Computed values

compound & system & method & result \\
\hline
transition state in the aqueous cleavage of the Si-N bond of Si(OH)3-N(SiH3)2 (a cluster model of silicon nitride) by HCl & 3 further explicit waters, etchant at 1 mol/L, its parts already together, direct path with no adduct; at this point: Si-Cl forms and Si-N breaks & ωB97M-V/SMD//B3LYP-D4 & Wiberg bond index (WBI) for the Si-N bond to the departing group 0.20; intrinsic atomic orbital partial charge on the central silicon atom 1.75 e; IAO-derived partial atomic charge on the N being displaced -1.14 e; bond order (Wiberg) of the nascent Si–Cl bond 0.68 \\
first transition state for Si–N bond cleavage in Si(OH)$_3$-N(CH$_3$)$_2$ (SiCN cluster model) by HF in water & 3 further explicit waters, etchant at 1 mol/L, associative path; at this point: Si-F forms & ωB97M-V/SMD//B3LYP-D4 & Wiberg bond index (WBI) for the Si-N bond to the departing group 0.49; intrinsic atomic orbital partial charge on the central silicon atom 1.87 e; IAO-derived partial atomic charge on the N being displaced -0.49 e; bond order (Wiberg) of the nascent Si–F bond 0.18 \\
second transition state in the aqueous cleavage of the Si-N bond of SiF-NH at a corner of the cage Si4(NH)6, whose other corners bear H (a cluster model of silicon nitride) by HF & 3 further explicit waters, etchant at 1 mol/L, associative path; at this point: Si-N breaks & ωB97M-V/SMD//B3LYP-D4 & Wiberg bond index (WBI) for the Si-N bond to the departing group 0.19; intrinsic atomic orbital partial charge on the central silicon atom 1.90 e; IAO-derived partial atomic charge on the N being displaced -0.99 e \\
fourth intermediate in the aqueous cleavage of the Si-N bond of Si(NH2)2F-N(SiH3)2 (a cluster model of silicon nitride) by acid hydrolysis with H3O⁺ & 3 further explicit waters, etchant at 1 mol/L, associative path; at this point: adduct & ωB97M-V/SMD//B3LYP-D4 & Wiberg bond index (WBI) for the Si-N bond to the departing group 0.64; intrinsic atomic orbital partial charge on the central silicon atom 1.80 e; IAO-derived partial atomic charge on the N being displaced -1.33 e \\
fourth transition state in the aqueous cleavage of the Si-N bond of Si(NH2)F2-NHSiH3 (a cluster model of silicon nitride) by F⁻ & 3 further explicit waters, etchant at 1 mol/L, associative path; at this point: Si-F forms & ωB97M-V/SMD//B3LYP-D4 & Wiberg bond index (WBI) for the Si-N bond to the departing group 0.69; intrinsic atomic orbital partial charge on the central silicon atom 1.89 e; IAO-derived partial atomic charge on the N being displaced -1.21 e; bond order (Wiberg) of the nascent Si–F bond 0.15 \\
the second transition state in the aqueous cleavage of the Si-N bond of Si(OH)3-N(SiH3)2 (a cluster model of silicon nitride) by HO2⁻ (keeping its O-O bond) & 3 further explicit waters, etchant at 1 mol/L, associative path; at this point: H transfer & ωB97M-V/SMD//B3LYP-D4 & Wiberg bond index (WBI) for the Si-N bond to the departing group 0.42; intrinsic atomic orbital partial charge on the central silicon atom 1.82 e; IAO-derived partial atomic charge on the N being displaced -1.22 e \\
fifth transition state in the aqueous cleavage of the Si-N bond of SiF3-N(SiH3)2 (a cluster model of silicon nitride) by water (helped by HF) & 3 further explicit waters, etchant at 1 mol/L, associative path; at this point: Si-F breaks and 2 H transfers & ωB97M-V/SMD//B3LYP-D4 & Wiberg bond index (WBI) for the Si-N bond to the departing group 0.46; intrinsic atomic orbital partial charge on the central silicon atom 1.97 e; IAO-derived partial atomic charge on the N being displaced -1.10 e \\
third transition state in the aqueous cleavage of the Si-N bond of Si(NHSiH3)3-NH2 (a cluster model of silicon nitride) by water (helped by acetic acid) & 3 further explicit waters, etchant at 1 mol/L, associative path; at this point: Si-N breaks & ωB97M-V/SMD//B3LYP-D4 & Wiberg bond index (WBI) for the Si-N bond to the departing group 0.19; intrinsic atomic orbital partial charge on the central silicon atom 1.74 e; IAO-derived partial atomic charge on the N being displaced -0.81 e \\
the fourth intermediate in the aqueous cleavage of the Si-N bond of Si(NH2)2F-NHSiH3 (a cluster model of silicon nitride) by F⁻ & 6 further explicit waters, etchant at 1 mol/L, associative path; at this point: adduct & ωB97M-V/SMD//B3LYP-D4 & Wiberg bond index (WBI) for the Si-N bond to the departing group 0.76; intrinsic atomic orbital partial charge on the central silicon atom 1.81 e; IAO-derived partial atomic charge on the N being displaced -1.19 e; bond order (Wiberg) of the new Si–O linkage 0.90 \\
fifth transition state in the aqueous cleavage of the Si-N bond of Si(NH2)2F-NHSiH3 (a cluster model of silicon nitride) by water (helped by HF) & 3 further explicit waters, etchant at 1 mol/L, associative path; at this point: 2 H transfers & ωB97M-V/SMD//B3LYP-D4 & Wiberg bond index (WBI) for the Si-N bond to the departing group 0.66; intrinsic atomic orbital partial charge on the central silicon atom 1.80 e; IAO-derived partial atomic charge on the N being displaced -1.20 e \\
the second transition state in the aqueous cleavage of the Si-N bond of Si(NHSiH3)2(OH)-NHSiH3 (a cluster model of silicon nitride) by H3PO4 with H3O⁺ & 3 further explicit waters, etchant at 1 mol/L, its parts already together, associative path; at this point: H transfer & ωB97M-V/SMD//B3LYP-D4 & Wiberg bond index (WBI) for the Si-N bond to the departing group 0.43; intrinsic atomic orbital partial charge on the central silicon atom 1.75 e; IAO-derived partial atomic charge on the N being displaced -0.94 e \\
transition state 2 of the Si(NH$_2$)$_2$F-NHSiH$_3$ + HF$_2$⁻ reaction in water (Si-N cleavage, silicon nitride cluster model) & 6 further explicit waters, etchant at 1 mol/L, associative path; at this point: 2 H transfers & ωB97M-V/SMD//B3LYP-D4 & Wiberg bond index (WBI) for the Si-N bond to the departing group 0.74; intrinsic atomic orbital partial charge on the central silicon atom 1.84 e; IAO-derived partial atomic charge on the N being displaced -1.18 e \\
fifth transition state in the aqueous cleavage of the Si-N bond of Si(NH2)2(OH)-N(SiH3)2 (a cluster model of silicon nitride) by acid hydrolysis with H3O⁺ & 3 further explicit waters, etchant at 1 mol/L, associative path; at this point: Si-N breaks & ωB97M-V/SMD//B3LYP-D4 & Wiberg bond index (WBI) for the Si-N bond to the departing group 0.13; intrinsic atomic orbital partial charge on the central silicon atom 1.81 e; IAO-derived partial atomic charge on the N being displaced -1.14 e \\
the first intermediate in the aqueous cleavage of the Si-N bond of SiCl(OH)2-NHSiH3 (a cluster model of nitride with leftover Cl) by HF & 3 further explicit waters, etchant at 1 mol/L, associative path; at this point: adduct & ωB97M-V/SMD//B3LYP-D4 & Wiberg bond index (WBI) for the Si-N bond to the departing group 0.80; intrinsic atomic orbital partial charge on the central silicon atom 1.77 e; IAO-derived partial atomic charge on the N being displaced -1.18 e; bond order (Wiberg) of the new Si–F linkage 0.47 \\
first transition state in the aqueous cleavage of the Si-N bond of Si(NH2)2F-NHSiH3 (a cluster model of silicon nitride) by water & 1 further explicit water, in pure water, associative path; at this point: Si-O forms and 2 H transfers & ωB97M-V/SMD//B3LYP-D4 & Wiberg bond index (WBI) for the Si-N bond to the departing group 0.78; intrinsic atomic orbital partial charge on the central silicon atom 1.82 e; IAO-derived partial atomic charge on the N being displaced -1.19 e; bond order (Wiberg) of the nascent Si–O bond 0.33 \\
first intermediate in the aqueous cleavage of the Si-N bond of Si(OH)-NH at a corner of the cage Si4(NH)6, whose other corners bear H (a cluster model of silicon nitride) by F⁻ & 3 further explicit waters, etchant at 1 mol/L, associative path; at this point: adduct & ωB97M-V/SMD//B3LYP-D4 & Wiberg bond index (WBI) for the Si-N bond to the departing group 0.57; intrinsic atomic orbital partial charge on the central silicon atom 1.76 e; IAO-derived partial atomic charge on the N being displaced -1.16 e; bond order (Wiberg) of the new Si–F linkage 0.40 \\